formula  case  method  remark  log10 of the rate constant of crossing the barrier in s⁻¹ (from the adsorbed state, 100 °C)  log10 of the rate constant of crossing the barrier in s⁻¹ (from the adsorbed state, 200 °C)  log10 of the rate constant of crossing the barrier in s⁻¹ (from the adsorbed state, 300 °C)  log10 of the rate constant of crossing the barrier in s⁻¹ (from the adsorbed state, 400 °C)
α-cristobalite SiO2(101) surface with a single-silanol density of 4.9 nm⁻²  reaction O-Zr(NMe2)3* + H → O-Zr(NMe2)2* + HNMe2 (ligand's removal by a hydrogen atom; following O-H* + Zr(NMe2)4 → O-Zr(NMe2)3* + HNMe2; the grafted Zr is bonded to one O and one OH of the surface), surface supercell of 1.63 nm²  transition-state theory on HSE06-D3(BJ)//r²SCAN+rVV10  not checked against measurements; a lower path may exist; an electron probably moves on adsorption; the surface has already gained unpaired spins  10.2  10.7  11.1  11.3